Simulation summary

NTi₂ [P4₂/mnm], vacancy-mediated migration of Ag, substitutional on the Ti site, paired with V_Ti
functional: RPBE on r²SCAN geometries
remark: not checked against measurements; activation energies built on it missed their lab check
migration barrier (along [001]): 2.38 eV
upper bound on the migration barrier (in all three dimensions): 2.57 eV
top of the highest hop in which the guest moves (above the lowest guest-vacancy pair): 0.64 eV

reaction Hf(NCO)(g) → Hf(g) + NCO(g)
functional: B2GP-PLYP-D3(BJ)//ωB97X-D3(BJ)
remark: not checked against measurements; an atom's spin-orbit lowering may be too small
bond dissociation energy at 0 K: 5.42 eV